DFT results

## bare (0001)-oriented β-Si3N4 surface, Ta atom (bonded to 5 Cl, and to N of the surface) of intact adsorbed TaCl5, adsorbed at an areal density of 0.67/nm²
PBEsol ΔSCF on r2SCAN+rVV10 geometries results
remark: its lab check passed, but had no case like this; the surface is metastable, as it has a lower form; partly dissociated, with a bond stretched by over 18%; its calibration, in a metal, may not carry over; less sure, as electrons probably drifted into a level that the hole pulls down; less sure for a transition metal in a compound
Ta 4f7/2 BE (vs. E_vac of the adsorbate-free surface, one-point calibration to experiment): 31.60 eV

## polar α-In2Se3-type monolayer Al2Se3 covered with a monolayer of GaSe, 1×1/1×1 stack, matching strain applied to the polar layer, its 6-fold side facing GaSe and its polarization P pointing away
rev-vdW-DF2 results
remark: not checked against measurements
theoretical band gap: 0.91 eV

## hexagonal La2O3 (No. 164), carbon-on-oxygen substitution (CO), spin state with total moment 1 μB for defect charge +3 and 2 μB for defect charge +2, metastable form of the defect at charge +3
HSE06 results
remark: one charge is never the lowest (negative U); the host also self-traps holes; such barriers missed their lab check, and real ones can be far lower
classical barrier for hole capture at charge state +2 (configuration-coordinate diagram): 0.15 eV
Eb (Marcus), hole capture, q = +2: 0.14 eV

## a-Ga-Zn-O (cation ratio Ga:Zn = 1:5), O atom (bonded to 2 Ga and 1 Zn; 3.48 Å from the defect) at interstitial H (charge +1; as a hydroxyl; nearest metals Zn at 2.3 Å, Zn at 2.4 Å, Zn at 2.4 Å, Ga at 2.6 Å and Zn at 3.1 Å)
LAK on r2SCAN geometries results
remark: such values missed their lab check; a learned potential made the glass; includes a lasting rearrangement of the glass
C_Q (e²qQ/h) of ¹⁷O: 4.54 MHz